DFT results

intermetallic VCoNi$_{2}$ in P4/mmm was studied in GGA-PBEsol (remark: doubtful: the cell and its end members may not have kept one structure), where its ΔH$_{mix}$ relative to VCo$_{3}$ (Pm$\bar{3}$m) and VNi$_{3}$ (Pm$\bar{3}$m) equals -36.84 meV atom⁻¹.